amorphous InGaZnO4 (cooled at 3 K/ps), In atom (bonded to 5 O; 3.33 Å from the defect) at an O vacancy (charge 0; the missing O was bonded to 1 In and 2 Ga; nearest metals Ga at 1.7 Å, In at 1.9 Å, Ga at 2.4 Å, In at 3.3 Å and Ga at 3.4 Å); HSE06 on r2SCAN geometries (remark: such values missed their lab check, which had only other elements; a learned potential made the glass; the sign means little, as η is near 1); quadrupole coupling C_Q of ¹¹⁵In: -287 MHz